Formula, Space group, Method, Result
tetragonal C₄H₆HgN₈, I4₁/a, HSE06, calculated least direct gap 5.49 eV; calculated band gap with spin-orbit coupling 5.37 eV; calculated least direct gap with spin-orbit coupling 5.45 eV
orthorhombic GaPt₂Ba, Pmmn, r2SCAN, field gradient Vzz (Ba) -14.3 ×10²¹ V/m²; field gradient's asymmetry (Ba) 0.42; quadrupole coupling size (Ba) 81.5 MHz; highest NQR line (Ba) 41.9 MHz; field gradient Vzz (Ga) 7.89 ×10²¹ V/m²; field gradient's asymmetry (Ga) 0.20
tetragonal FeCe₂BaS₅, I4/mcm, r2SCAN, mean Bader basin volume (Ba) 26.2 Å³; mean Bader basin volume (Ce) 19.6 Å³; mean Bader basin volume (Fe) 12.5 Å³; mean Bader basin volume (S) 27.0 Å³
CaNiTa2N4, Cmcm, r2SCAN, "electrons per atom (filled shells, Ni 3d) 8.6; band centre from the Fermi level (filled shells, Ni 3d) -2.64 eV; electrons per atom (filled shells, Ta 5d) 3.0; band centre from the Fermi level (filled shells, Ta 5d) -4.80 eV; electrons per atom (filled shells, N 2p) 4.3; band centre from the Fermi level (filled shells, N 2p) -4.78 eV"
tetragonal Bi₂SnPd₇As₂, I4/mmm, r2SCAN, states at the Fermi level 0.29 per eV per atom
monoclinic HoCa₃Sb₃, Cc, r2SCAN+rVV10, formation energy -1.28 eV per atom
orthorhombic Cu₄HfSc₂Si₄, Immm, r2SCAN, nearest neighbours (Cu–Si) 2.34 Å; nearest neighbours (Hf–Si) 2.78 Å; nearest neighbours (Sc–Si) 2.83 Å
orthorhombic Cu₃BiS₄, Pmn2₁, r2SCAN, states at the Fermi level 0.78 per eV per atom
monoclinic Au₂CuTe₄, C2/m, r2SCAN, mean Bader charge (Cu) 0.31 e; mean Bader charge (Au) -0.26 e; mean Bader charge (Te) 0.05 e
La2RuGa2, C2/m, r2SCAN, mean interband ε2 from 800 to 2500 nm 39
Y3Bi2As, I4/mmm, r2SCAN+rVV10, reflectance (450 nm) 38 %; reflectance (550 nm) 39 %; reflectance (633 nm) 39 %; reflectance (650 nm) 40 %
NaBS2O8, P2/c, r2SCAN, electron density of states mass 0.59 m_e; effective density of conduction states at 300 K 1.2e+19 per cm³; distance to the next conduction band 1.27 eV; hole mass 5.5 m_e; hole density of states mass 4.7 m_e; effective density of valence states at 300 K 2.5e+20 per cm³